Computed values

KAt (space group P63/mmc); PET-MAD-S 1.6 (machine-learned potential); formation enthalpy -1.49 eV atom⁻¹
AlFeTi (space group No. 107); SevenNet-l3i5 (machine-learned potential) (remark: doubtful: it relaxed to a cell whose proportions differ from the given one's by over 8%); softest optical mode frequency at q = 0 (negative if unstable) 216.4 cm⁻¹